Computed values

## ScRhAu<sub>2</sub> (I4/mmm)
PET-OMat-S (machine-learned potential) results
lowest optical phonon at the zone centre (negative if imaginary): 76.88 cm⁻¹

## MgZn<sub>4</sub>O<sub>5</sub> (I-4m2)
DFT-HSE06 results
lowest optical phonon at the zone centre (negative if imaginary): 93.69 cm⁻¹

## Ta<sub>2</sub>BeNb<sub>3</sub> (R-3m)
DFT-HSE06 results
lowest optical phonon at the zone centre (negative if imaginary): -82.85 cm⁻¹

## W<sub>2</sub>AlGaS<sub>8</sub> (Cm)
PET-OMat-S (machine-learned potential) results
lowest optical phonon at the zone centre (negative if imaginary): 74.51 cm⁻¹

## YZrCu<sub>2</sub>Al<sub>2</sub> (P-6m2), with the lattice vectors of YZrCu<sub>2</sub>Ga<sub>2</sub>
DFT-r2SCAN results
lowest optical phonon at the zone centre (negative if imaginary): 88.34 cm⁻¹

## Ti<sub>2</sub>W (I4/mmm), (001) biaxial strain, ε = +3%
DFT-HSE06 results
lowest optical phonon at the zone centre (negative if imaginary): 105.8 cm⁻¹

## KLiO (P4/nmm)
DFT (LDA) results
lowest optical phonon at the zone centre (negative if imaginary): 145.1 cm⁻¹

## SrMgAu2Ga2 (P-3m1)
DFT-HSE06 results
lowest optical phonon at the zone centre (negative if imaginary): 56.43 cm⁻¹

## HfNbMo2 (Pm)
DFT-PBEsol results
lowest optical phonon at the zone centre (negative if imaginary): 124.0 cm⁻¹
electron-phonon coupling constant λ: 0.640
electrons' mean free path at 300 K: 4.935 nm

## FeMn<sub>3</sub>Al<sub>4</sub> (P4/mmm)
DFT-r2SCAN results
lowest optical phonon at the zone centre (negative if imaginary): 114.3 cm⁻¹

## Sr<sub>2</sub>MgSb<sub>2</sub> (Cmc2<sub>1</sub>), -1.6% [001] uniaxial strain
PET-MAD-S 1.6 (machine-learned potential) results
lowest optical phonon at the zone centre (negative if imaginary): 61.54 cm⁻¹

## LuPd<sub>2</sub>Ag (P4/mmm)
DFT-HSE06 results
lowest optical phonon at the zone centre (negative if imaginary): 98.79 cm⁻¹